Computed values

Task: estimate the HSE06 on r²SCAN geometries result for an O atom (bonded to 4 In; 3.84 Å from the defect) at interstitial H (charge +1; as a hydroxyl; nearest metals Ga at 2.4 Å, Zn at 2.6 Å, Zn at 2.8 Å, Ga at 2.8 Å and In at 3.0 Å) in amorphous mixed oxide of indium, gallium and zinc in the atomic proportions 1:1:2 (remark: such values missed their lab check; a learned potential made the glass).
Answer: ¹⁷O QCC (C_Q) 4.59 MHz

Q: What does LAK on r²SCAN geometries give for an O atom (bonded to 2 In, 1 Ga and 1 Zn at 2.02 to 2.12 Å) in amorphous mixed oxide of indium, gallium and zinc in the atomic proportions 2:1:2 (undefected host, quenched structure no. 2) (remark: such values missed their lab check; a learned potential made the glass)?
A: The ¹⁷O QCC (C_Q) is -1.32 MHz.

Q: What does HSE06 on r²SCAN geometries give for an O atom (bonded to 2 In and 2 Zn; 3.73 Å from the defect) at interstitial H (charge +1; as a hydroxyl; nearest metals Zn at 2.3 Å, In at 2.6 Å, In at 2.6 Å, Zn at 2.6 Å and In at 2.9 Å) in amorphous In-Zn-O with In:Zn = 2:1 (remark: such values missed their lab check; a learned potential made the glass)?
A: The ¹⁷O QCC (C_Q) is -3.11 MHz.

Task: estimate the LAK on r²SCAN geometries result for an O atom (bonded to 1 In, 1 Ga and 1 Zn; 2.60 Å from the defect) at an O vacancy (charge 0; the missing O was bonded to 1 In, 1 Ga and 1 Zn; nearest metals Ga at 1.4 Å, In at 1.8 Å, Zn at 2.5 Å, In at 3.5 Å and In at 3.5 Å) in amorphous mixed oxide of indium, gallium and zinc in the atomic proportions 1:1:4 (remark: such values missed their lab check; a learned potential made the glass).
Answer: ¹⁷O QCC (C_Q) 3.82 MHz

Q: What does DFT (r2SCAN) give for an O atom (bonded to 2 In and 2 Zn; 3.17 Å from the defect) at an O vacancy holding one H (charge -1; as H on metal; the missing O was bonded to 2 Ga and 1 Zn; nearest metals Ga at 1.4 Å, Ga at 1.4 Å, Zn at 1.9 Å, Ga at 3.8 Å and In at 3.8 Å) in low-density non-crystalline InGaZnO4 (mass density 5.24 g/cm³) (remark: such values missed their lab check; a learned potential made the glass; metals trap two of the electrons, and in HSE06 such forms are almost never as stable as charge +1)?
A: The ¹⁷O QCC (C_Q) is 2.36 MHz and the EFG asymmetry parameter η is 0.85.

Task: estimate the LAK on r²SCAN geometries result for an O atom (bonded to 1 In and 3 Zn at 1.93 to 2.27 Å) in amorphous In-Zn-O with In:Zn = 1:2 (undefected host, quenched structure no. 2) (remark: such values missed their lab check; a learned potential made the glass).
Answer: ¹⁷O QCC (C_Q) 2.11 MHz

Task: estimate the HSE06 on r²SCAN geometries result for an O atom (bonded to 1 Ga and 3 Zn; 3.99 Å from the defect) at an O vacancy holding one H (charge +1; as H on metal; the missing O was bonded to 1 In and 2 Ga; nearest metals Ga at 1.8 Å, In at 2.1 Å, Ga at 2.8 Å, Ga at 3.2 Å and Ga at 3.2 Å) in amorphous mixed oxide of indium, gallium and zinc in the atomic proportions 1:3:2 (remark: such values missed their lab check; a learned potential made the glass).
Answer: ¹⁷O QCC (C_Q) 3.09 MHz

Task: estimate the HSE06 on r²SCAN geometries result for an O atom (bonded to 1 In, 1 Ga and 1 Zn; 3.66 Å from the defect) at interstitial H (charge +1; as a hydroxyl; nearest metals Ga at 2.4 Å, In at 2.6 Å, In at 2.9 Å, In at 2.9 Å and In at 3.1 Å) in amorphous In-Ga-Zn oxide (In:Ga:Zn = 3:2:1) (remark: such values missed their lab check; a learned potential made the glass; includes a lasting rearrangement of the glass).
Answer: ¹⁷O QCC (C_Q) 5.65 MHz